Simulation summary

- L12 PtCu3, +2.4% strain along the [001] axis, no transverse cell relaxation: MEAM (force field) ΔE vs. the undeformed cell 4.285 meV atom⁻¹, applied uniaxial stress (σ > 0 for tension) 4.403 GPa
- zinc-blende GaP in F-43m, +1.2% biaxial strain in the (001) plane: GFN1-xTB (tight binding) ΔE vs. the undeformed cell 2.104 meV atom⁻¹, average in-plane stress (tensile positive) 1.226 GPa